Calculated properties

Formula; Theory; p-type doping limit above the VBM [eV]; n-type doping limit (E_CBM − EF) [eV]
alpha-strontium metatantalate; the study of doping limits (r²SCAN, against HSE06's band edges); 1.56; -0.51